Q: What does rev-vdW-DF2 give for HgGaBr (P3m1)?
A: The density is 6.448 g cm⁻³, the average nearest-neighbor distance ⟨d_NN⟩ is 2.959 angstrom, the lattice parameter a is 4.396 angstrom, the lattice constant c is 5.389 angstrom and the average distance from the Br site to its 3 nearest neighbors is 2.937 angstrom.

Q: What does HISS give for Hf2AgIn (P4/mmm)?
A: The DOS within ~0.2 eV of E_F is 0.636 states/eV per atom, the average Fermi velocity is 4.600 10⁵ m/s, the Voigt–Reuss–Hill shear modulus is 45.29 GPa, the modulus of elasticity (Hill average) is 119.6 GPa, the c11 is 150.2 GPa and the c12 is 94.10 GPa.

Q: What does DFT (PBEsol) give for Mo2W3C5 (Amm2)?
A: The elastic-constant Debye temperature T_D is 704.8 K.

Task: estimate the DFT (r2SCAN) result for Ti4GaN2S (P-6m2) (on the lattice of Ti4GaC2S).
Answer: calculated E_gap 0.00 eV

Task: estimate the r2SCAN+rVV10 result for ZnSc2O (R3m) (on the lattice of MgSc2O).
Answer: DOS within ~0.2 eV of E_F 0.803 states/eV per atom and average Fermi velocity 2.553 10⁵ m/s

Q: What does GW (G0W0 from HSE06) give for Sr2HfS4 (Pbam) (+1% uniaxial strain along [010], other dimensions held)?
A: The calculated E_gap is 2.99 eV.

Task: estimate the PET-MAD-S 1.6 (machine-learned potential) result for In4GaAs4Sb (R3m).
Answer: ΔH_f -0.36 eV atom⁻¹

Task: estimate the DFT (r2SCAN) result for CaPd3Au2 (Cmmm).
Answer: lattice parameter a 5.391 angstrom, b lattice parameter 9.347 angstrom, lattice constant c 4.512 angstrom, density 11.00 g cm⁻³, average nearest-neighbor distance ⟨d_NN⟩ 2.781 angstrom and mean nearest-neighbour (NN) distance of calcium for a coordination number of 6 3.114 angstrom